Within r2SCAN meta-GGA, Ni1 Pd1 Pt2 in R-3m is found to have a reflectivity for light of wavelength 450 nm of 65 %, a reflectivity for light of wavelength 550 nm of 69 %, a reflectivity for light of wavelength 633 nm of 71 % and a reflectivity for light of wavelength 650 nm of 71 %. YSc4Mg2 in Cmmm was studied in r2SCAN meta-GGA, where its reflectivity for light of wavelength 450 nm equals 47 %, its reflectivity for light of wavelength 550 nm equals 51 %, its reflectivity for light of wavelength 633 nm equals 56 % and its reflectivity for light of wavelength 650 nm equals 57 %. Er5 Tl3 in I4/mcm was studied in r2SCAN meta-GGA, where its reflectivity for light of wavelength 450 nm equals 30 %, its reflectivity for light of wavelength 550 nm equals 47 %, its reflectivity for light of wavelength 633 nm equals 56 % and its reflectivity for light of wavelength 650 nm equals 57 %. Within r²SCAN+rVV10, La3 Sc1 Se4 in Cmmm is found to have a reflectivity for light of wavelength 450 nm of 13 %, a reflectivity for light of wavelength 550 nm of 20 %, a reflectivity for light of wavelength 633 nm of 42 % and a reflectivity for light of wavelength 650 nm of 49 %.